DFT results

According to r²SCAN+rVV10, F-43m AlAs(110) on I-42d AgInS2(110), fit 2 (remark: this method missed its lab check) has a valence band offset E_v(AlAs) − E_v(AgInS2) of 0.09 eV and a conduction band offset E_c(AlAs) − E_c(AgInS2) of 0.97 eV. According to r2SCAN meta-GGA, largely disordered OsZr on amorphous ZrO2 with 7 O/nm² between them (remark: a learned potential made the glass) has a vacuum work function of the electrode cleaved from the insulator of 4.120 eV. According to r²SCAN+rVV10, I-42d AgAlTe2(101) on P-4m2 CdZnTe2(100) [zincblende (110)] has a separation work of 0.27 J/m2, a shortest nearest-neighbor distance across the interface of 2.70 angstrom and an interface dipole potential of -0.05 eV. At the a dielectric-dependent hybrid with spin–orbit coupling level, PbZr0.5Sn0.5O3/PbZrO3 on PbZrO3(001) shows a valence band offset E_v(PbZr0.5Sn0.5O3) − E_v(PbZrO3) of -0.118 eV, a calculated E_g(PbZr0.5Sn0.5O3) of 3.312 eV and a calculated E_g(PbZrO3) of 3.495 eV. At the a dielectric-dependent hybrid with spin–orbit coupling level, an YAl0.25In0.75O3/PbHfO3 heterostructure, coherently strained to (001)-oriented BaHf0.5Ge0.5O3 (remark: this method failed a lab check: barrier for electrons) shows a conduction band offset E_c(PbHfO3) − E_c(YAl0.25In0.75O3) of -0.895 eV. At the r2SCAN meta-GGA level, the Sc5Sn3/InGaP2 (110) contact shows a γ_int of -1.10 J/m2. According to r²SCAN+rVV10, a CuZn (110) coating on TaN-terminated TaN (11−21) (ε-TaN type) has an ideal work of separation (W_sep) of 2.47 J/m2, a work of adhesion W_ad (at most 2γ_metal) of 2.47 J/m2, an equilibrium wetting angle θ_eq of 58 degrees and a vertical distance across the interface of 2.18 angstrom. According to r2SCAN meta-GGA, the LaNi5/AlGaN2 (000-1) contact has a γ_int of 1.42 J/m2.